Crystal	System	Functional	Remark	Result
bulk self-diffusion of copper	-	r2SCAN+rVV10	the same calculation in r2SCAN missed its lab check	activation energy for diffusion (including any defect formation energy) 2.09 eV
thermal ALD of TaSi2 on Si-terminated TaSi2(10-12) from TaCl5, then SiH4	doses: 10 Pa for 2 s then 100 Pa for 10 s, with 5 s purges	a mean-field microkinetic model on RPBE//rev-vdW-DF2 (worse than guessing on published processes)	this model missed its lab check; some by-products' volatility is assumed; saturation is unsure, as dense layers rebuild the surface; no growth of TaSi2; that may be false, as this functional puts deposition too far uphill	net Si GPC at 400 °C 0.015 atoms/nm²; net Ta GPC at 400 °C 0.0075 atoms/nm²
amorphous Si$_3$N$_4$ with 4.3×10¹⁴ cm⁻² NH$_2$ and 4.3×10¹⁴ cm⁻² NH	reaction [C2H4S2]H* + MoCl5 → [C2H4S2]MoCl4* + HCl at a full inhibitor layer of 1,2-ethanedithiol (bound by ethanedithiol + NH2* → C2H5S2* + NH3; 3.4 per nm²), less one molecule per cell,, 1.16 nm² slab cell, gas phase at 10 Pa	transition-state theory on r2SCAN+rVV10	not checked against measurements; its edge-sharing tetrahedra may be unusually reactive; one patch of a glass that a learned potential made; the reference layer relaxed to a lower form; the slab has a lower form; with estimated vibrations	log10 of the site-normalised net rate (s⁻¹) at 250 °C, parallel reactions not considered 4.1; log10 of the site-normalised net rate (s⁻¹) at 400 °C, parallel reactions not considered 3.5; log10 of the site-normalised net rate (s⁻¹) at 550 °C, parallel reactions not considered 2.9
α-cristobalite SiO2(101) with 4.9 NH2 per nm²	band of the symmetric Si-C stretch of CH3 bonded to Si (mixed with the bend of NH bonded to two Si; one mode per cell) at the reacting site after the step N-H* + SiMe3(NMe2) → N-SiMe3* + HNMe2, 1.6 nm² cell	r2SCAN+rVV10	such values missed their lab check in r2SCAN+rVV10; one of several forms of this termination; the product may have lower forms; less sure, as it couples to atoms that were held	harmonic normal-mode frequency 611 cm⁻¹; harmonic band position after H → D exchange 542 cm⁻¹
the gas-phase dissociative electron attachment e⁻ + In(CH2tBu)Cl2 → In(CH2tBu)Cl⁻ + Cl	-	PBE0-D3(BJ)//ωB97X-D3(BJ)	not checked against measurements	0 K thermochemical threshold energy 1.90 eV
monoclinic HfO$_2$	complex of La incorporated on the Hf sublattice and an interstitial H atom, charge -1, spin 1/2, about C1 symmetry, nucleus: Hf with 7 O at 2.05 to 2.26 Å, 3.46 Å from the atom with the most spin	DD-PBE0 on HSE06 geometries	hardly checked against measurements for such a metal; this charge is never the stable one; the orbital term is left out, and may be large; the isotropic part lacks core polarization	isotropic hyperfine coupling constant of ¹⁷⁷Hf 12.4 MHz; b(¹⁷⁷Hf) in A∥ = a + 2b -0.44 MHz
supported Rh_4 cluster on a single layer of MoSe$_2$	putative global minimum, unreacted with the surface	PBEsol	the same calculation in r2SCAN+rVV10 missed its lab check; rests on an intact structure that is metastable against reacting with the surface	detachment energy of one atom to an isolated adatom 1.38 eV; dissociation energy into adsorbed 2-atom and 2-atom clusters 1.68 eV
amorphous InGaZnO4 of low density (4.75 g/cm³)	O atom (neighbours Ga at 1.86 Å (which has 4 O), Zn at 1.95 Å (4 O), In at 2.04 Å (5 O); 2.72 Å from the defect) at interstitial H (charge -1; as H on metal; nearest metals Ga at 1.7 Å, Zn at 1.7 Å, Zn at 3.4 Å, In at 3.6 Å and Zn at 3.6 Å)	r²SCAN	not checked against measurements; a learned potential made the glass; usually not the lowest form at this charge; without the cell's charged background, about 0.2 eV higher per unit of positive charge; with the core hole its sign may differ	initial-state O 1s binding energy relative to the average for oxygen in the defect-free film -0.67 eV; initial-state oxygen 1s core-electron binding energy minus that of the same atom without the defect -0.64 eV